Computed values

compound & symmetry & system & method & remark & net spin moment [μB per atom] \\
\hline
BaSrZrMnO6 & F-43m & - & r²SCAN+SOC & not the ground state & 0.30 \\
tetragonal Fe5Al4Si & P4/mmm & (110) surface plane, 8.0 Å thick & BLYP & - & 0.56 \\
orthorhombic Fe5Ni6Cu & Cmmm & (010) surface plane, 5.3 Å thick & DFT (PBEsol) & - & 1.49 \\
monoclinic Pt6Ni2Al & C2/m & - & DFT (PBEsol) & - & 0.10 \\
SrVO3 & P21/m & (010) surface, 7.9 Å film & r²SCAN+D3(BJ)-ATM & - & 0.20 \\
VSnSe4 & C2/m & sheet, 2 layers & rVV10 & - & 0.18 \\
tetragonal Ti3IrCo2 & P4/mmm & - & HSE06 hybrid DFT & - & 0.42 \\
double perovskite La2ZnIrO6 & - & (010) surface plane, 11.5 Å thick & HSE12s & - & 0.10 \\